crystal & space group & theory & result \\
\hline
Ba$_{2}$RuIrGa$_{6}$ & Fm$\bar{3}$m, cubic & r2SCAN & bulk modulus 84 GPa \\
NaNiPS$_{4}$ & I4/mcm, tetragonal & r2SCAN+SOC & spin-orbit-induced spin splitting in the valence band 0.00 meV; linear spin-splitting coefficient for holes 0.00 eV Å; spin-splitting energy ΔE (CB) 0.00 meV; conduction band spin splitting parameter α$_{c}$ 0.00 eV Å \\
C$_{5}$H$_{3}$N$_{3}$OS & C2/c, monoclinic & r2SCAN+rVV10 & distance between the nearest carbon and hydrogen atoms 1.08 Å; shortest N–N distance 1.12 Å; distance between the nearest carbon and oxygen atoms 1.22 Å; shortest C–C distance 1.38 Å; distance between the nearest carbon and sulfur atoms 1.70 Å \\
MnPdPtAl & F$\bar{4}$3m, cubic & r2SCAN & maximum spin moment within an atomic sphere 4.06 μB \\
CoFe$_{2}$F$_{8}$ & I$\bar{4}$2m, tetragonal & r2SCAN+U & formation energy from the elements -2.50 eV per atom \\
Ca5GeBr12 & C2/m & r2SCAN+rVV10 shifted to the HSE06 gap & refractive index n for 589 nm light polarised normal to (001) 1.90; refractive index at 589 nm for light polarized along a 1.95; n (E ∥ b, λ = 589 nm) 1.95 \\
Pd$_{12}$Au$_{6}$Sn & R$\bar{3}$, rhombohedral & r2SCAN & worst-axis ρ$_{0λ}$ 20.7 ×10⁻¹⁶ Ω m² \\
ordered Hf$_{1.5}$Zr$_{0.5}$N & P$\bar{3}$m1, trigonal & r2SCAN & shear modulus 100 GPa; Young's modulus of elasticity 254 GPa; Poisson's ratio 0.26; volumetric mass density 11.5 g/cm3; inverse volume compressibility 179 GPa; universal anisotropy factor A$_{U}$ 1.2 \\
La$_{2}$GaGe$_{2}$ & C2/m, monoclinic & r2SCAN & worst-axis ρ$_{0λ}$ 74.7 ×10⁻¹⁶ Ω m² \\
Tl3LaSb2Te6 & C2/m & r2SCAN+rVV10 & occupied Te 5p band center relative to the valence band maximum -2.15 eV \\
ScZrCo$_{2}$Al & Imm2, orthorhombic & r2SCAN & shear modulus 53.7 GPa; Young's modulus of elasticity 141 GPa; Poisson's ratio 0.32; volumetric mass density 5.85 g/cm3; inverse volume compressibility 128 GPa; universal anisotropy factor A$_{U}$ 0.46 \\
V$_{4}$MoSb$_{4}$ & I4/m, tetragonal & r2SCAN & mean V Bader volume 11.8 Å³; mean Mo Bader volume 18.1 Å³; mean Sb Bader volume 27.7 Å³ \\
Cr$_{3}$SBr$_{7}$ & P3m1, trigonal & r2SCAN+SOC & chromium orbital moment m$_{orb}$ for S ∥ c 0.007 μB; μ$_{orb}$ of Cr (spins ∥ a) 0.006 μB \\
LaGaAl & C2/m, monoclinic & r2SCAN & plasma energy ħω_p 2.68 eV; v$_{F}$,rms 3.83 ×10⁵ m/s; figure of merit ρ$_{0λ}$ 28.3 ×10⁻¹⁶ Ω m²; smallest principal plasma frequency 2.38 eV; highest plasma frequency ω$_{p}$ in any direction 3.00 eV; resistivity–mean free path product along the best axis 21.8 ×10⁻¹⁶ Ω m² \\
SrLaAuTeSe$_{2}$ & Cmcm, orthorhombic & HSE06 & calculated E$_{g}$ 1.73 eV \\
C$_{16}$H$_{13}$BN$_{2}$ & P2$_{1}$, monoclinic & r2SCAN+rVV10 & energy above the convex hull 155 meV atom⁻¹; cohesive energy 5.38 eV per atom; volumetric mass density 1.39 g/cm3 \\